Formula & Space group & Method & Remark & Top optical phonon [cm-1] \\
\hline
TiTaRuCo & #99 & PET-OMat-S (machine-learned potential) & without LO-TO splitting & 282 \\
CuCrF4 & Cmmm & GGA-PBEsol & without LO-TO splitting & 510 \\
Cr$_2$CO & #187 & GGA-PBE & doubtful; without LO-TO splitting & 672 \\
Ag3Al4 & C2/m & EAM (force field) & doubtful: it relaxed to a cell whose proportions differ from the given one's by over 8%; without LO-TO splitting & 271 \\